Simulation summary

- Zr (P63/mmc), dissolved Cu: DFT-r2SCAN (remark: this method missed its lab check on differences between solutes) equilibrium activation energy of diffusion by vacancies, from its most stable site 3.07 eV